Computed values

lithium bismuthate (LiBiO₃) (space group R-3c) | GGA-PBE | electron effective mass: 0.54 m0
BaAlBO3F2 (space group P-62c), +0.75% uniaxial strain along [0001] | WC | electron effective mass: 0.45 m0
InBiC3N6 (space group R3c) | GGA-PBEsol | electron effective mass: 1.29 m0
Y₃In₂Al₃N₈ (space group Cm), (001) plane strained biaxially by -2.4% | GGA-PBEsol (remark: doubtful) | electron effective mass: 0.46 m0
zinc aluminum selenide (ZnAl₂Se₄) (space group I-4) | LDA | electron effective mass: 0.17 m0
zirconium tetrabromide (ZrBr₄) (space group P2/c) | rev-vdW-DF2 (remark: doubtful) | electron effective mass: 2.91 m0
K₅AuO₂I₂ (space group Pbam), pressure: 2 GPa | GGA-PBEsol | electron effective mass: 0.80 m0
Sc3YIn2N6 (space group C2/m) | LDA | electron effective mass: 0.29 m0
GeSiO4 (space group Cmmm), +1.6% uniaxial strain along [100] | GGA-PBEsol | electron effective mass: 0.34 m0
Al₂CS (space group P3m1), (11-20) plane strained biaxially by -1.6% | SCAN (remark: doubtful: the k-points may have missed a band edge, or a crossing of bands) | electron effective mass: 0.37 m0
Ga3PAsSb (space group Imm2) | GGA-PBEsol (remark: doubtful: the gap is so narrow that the bands may be inverted) | electron effective mass: 0.03 m0
Ge₂CO₆ (space group C2) | r²SCAN | electron effective mass: 0.52 m0
LuGa3O6 (space group Cm) | GGA-PBE | electron effective mass: 0.26 m0
Cd₃SeTe₂ (space group I-4m2), -3.6% uniaxial strain parallel to [100] | GGA-PBEsol | electron effective mass: 0.05 m0
Cd₂InVO₆ (space group C2/m) | GGA-PBEsol | electron effective mass: 1.05 m0
Ba₂Al₄AsP₃ (space group P2₁), -1% uniaxial strain parallel to [100] | PBE+D4 | electron effective mass: 0.49 m0
Pb₂TiSnO₆ (space group P4/mmm) | GGA-PBE (remark: doubtful) | electron effective mass: 0.73 m0
InGaAlP₃ (space group P3m1) | GLLB-SC | electron effective mass: 0.14 m0
GeSi9 (space group R3m), -1.5% biaxial strain in the (0001) plane | GGA-PBEsol (remark: doubtful: the gap is so narrow that the bands may be inverted) | electron effective mass: 0.26 m0
YInSi2O7 (space group C2) | r²SCAN | electron effective mass: 0.48 m0
Zn₄SiGe₃N₈ (space group P1), ε = +2.4% along [010], all other strain components zero | r²SCAN | electron effective mass: 0.23 m0
SnSSe, sheet | LDA | electron effective mass: 0.34 m0
SnZn3O4 (space group Imm2) | GGA-PBEsol | electron effective mass: 0.49 m0
ordered Mg₀.₈₇₅Zn₀.₁₂₅O (space group Cmmm), -2.25% uniaxial strain parallel to [100] | LDA | electron effective mass: 0.36 m0